r²SCAN predicts that LaYP2O8 in I-4m2, No. 119 has a calculated band-gap energy of 6.40 eV.
PBEsol gives a (10-10) slab of HfTi2N3 in P-3m1, No. 164 (d_slab = 10.6 Å) a surface energy per unit area of 2.88 J/m².
PBEsol gives a (001) slab of RhGe in Pnma, No. 62 (d_slab = 6.5 Å) a WF of 4.68 eV.
PBE gives ScAl2InN4 in Pmmm, No. 47 (remark: doubtful) an orientationally averaged effective hole mass (harmonic average) of 0.526 m0.